DFT results

* PtRh3 (Pmm2): r²SCAN electron-phonon coupling constant λ 0.732, electrons' mean free path at 300 K 2.886 nm
* BaTiAs2 (P6_3/mmc), +1.2% biaxial strain in the (0001) plane: r²SCAN strain normal to the (0001) plane -0.876 %